DFT results

Task: estimate the HSE06 on r²SCAN geometries result for a Ga atom (bonded to 4 O at 1.81 to 1.90 Å) in low-density a-InGaZnO4 model with ρ = 5.24 g·cm⁻³ (pristine, quenched model 1) (remark: such values missed their lab check; a learned potential made the glass).
Answer: ⁷¹Ga QCC (C_Q) 30.1 MHz

Task: estimate the LAK on r²SCAN geometries result for a Ga atom (bonded to 4 O; 2.49 Å from the defect) at interstitial H (charge +1; as a hydroxyl; nearest metals Zn at 2.3 Å, Ga at 2.5 Å, In at 2.7 Å, Zn at 2.8 Å and Ga at 3.0 Å) in a-In–Ga–Zn–O with cation ratio In:Ga:Zn = 1:2:1 (remark: such values missed their lab check; a learned potential made the glass; includes a lasting rearrangement of the glass).
Answer: ⁷¹Ga QCC (C_Q) 19.6 MHz

Task: estimate the r²SCAN result for a Ga atom (bonded to 4 O; 3.50 Å from the defect) at an O vacancy (charge +2; the missing O was bonded to 3 Ga; nearest metals Ga at 2.3 Å, Ga at 2.4 Å, Ga at 2.7 Å, Ga at 3.0 Å and Ga at 3.3 Å) in amorphous Ga2O3 (remark: such values missed their lab check; a learned potential made the glass).
Answer: ⁷¹Ga QCC (C_Q) 32.0 MHz and EFG tensor asymmetry 0.16

Task: estimate the r²SCAN result for a Ga atom (bonded to 4 O; 3.76 Å from the defect) at an O vacancy holding one H (charge -1; as H on metal; the missing O was bonded to 2 Ga and 1 Zn; nearest metals Ga at 1.3 Å, Ga at 2.0 Å, Zn at 2.1 Å, Ga at 3.1 Å and Ga at 3.3 Å) in amorphous Ga-Zn oxide (Ga:Zn = 2:1) (remark: such values missed their lab check; a learned potential made the glass; metals trap two of the electrons, and in HSE06 such forms are almost never as stable as charge +1).
Answer: ⁷¹Ga QCC (C_Q) 21.8 MHz and EFG tensor asymmetry 0.85